HI adsorbed at the bare (100) face of cubic TaN, distorted, not dissociated, surface concentration 0.65E14 cm-2
functional: r2SCAN+rVV10
remark: the thin slab distorts; the surface is metastable, as it has a lower form; at best metastable, as a reacted form is lower in r2SCAN+rVV10
deformation energy of the surface: 0.05 eV
deformation energy of the adsorbate: 0.01 eV
interaction energy of the deformed adsorbate and surface: -0.62 eV
nonlocal dispersion term of the adsorption energy: -0.25 eV
zero-point energy change on adsorption: 0.02 eV
highest harmonic wavenumber of the adsorbate: 2068 cm-1

gas-phase reaction SeH(NEtMe) → Se + HNEtMe
functional: transition-state theory on PBE0-D3(BJ)
remark: not checked against measurements; the products need a change of spin
log10 of the high-pressure rate constant in s⁻¹ (200 °C): -1.9
log10 of the high-pressure rate constant in s⁻¹ (300 °C): 0.7
log10 of the high-pressure rate constant in s⁻¹ (400 °C): 2.6

asymmetric 54.0° grain boundary (-2 -11 8)/(-4 -1 2) (Σ63) in L12 Al3Sc
functional: r2SCAN + Landauer transport
remark: this method missed its lab check on pure metals' clean boundaries
specific resistance: 1.92 fΩ m²
mean electron reflection probability (incident from the (-2 -11 8) grain): 51.8 %
mean electron reflection probability (incident from the (-4 -1 2) grain): 52.5 %
Landauer conductance per area: 0.2710 ×10¹⁵ S/m²

the reaction AlH3Br* + TaBr4* → TaHBr4* + AlH2Br* on Al-terminated Al3Ta(110)
functional: optB88-vdW//rev-vdW-DF2
remark: the same calculation in rev-vdW-DF2 missed its lab check
activation barrier from the separately adsorbed reactants: 0.96 eV